Calculated properties

PbPt2Al4O11 in P63mc; DFT (r2SCAN); magnetic moment per atom 0.00 μ_B/atom
GaNbO4 (gallium orthoniobate) in C2/m; hybrid DFT (HSE06); magnetic moment per atom 0.00 μ_B/atom
Sc4Se5S in C2/m; hybrid DFT (HSE06); magnetic moment per atom 0.00 μ_B/atom
TiSe5 in P21/m; r2SCAN+D4; magnetic moment per atom 0.00 μ_B/atom
Co4Ni3Pt in P4/mmm; DFT (r2SCAN); magnetic moment per atom 1.29 μ_B/atom
LiFe2CrV2O8 in C2221; r2SCAN+U; magnetic moment per atom 0.21 μ_B/atom
SrAl6 in P4/mmm; DFT (r2SCAN); magnetic moment per atom 0.00 μ_B/atom
Sc2O in I41/amd; DFT (r2SCAN); magnetic moment per atom 0.00 μ_B/atom
NbSe2 in R-3m; r2SCAN+D4; magnetic moment per atom 0.00 μ_B/atom
La2Pd15Au2 in R-3m; DFT (r2SCAN); magnetic moment per atom 0.00 μ_B/atom
ScNi2Ge in Fm-3m; DFT (r2SCAN); magnetic moment per atom 0.00 μ_B/atom
ordered Zr0.2Ti0.8C in R-3m; DFT (r2SCAN); magnetic moment per atom 0.00 μ_B/atom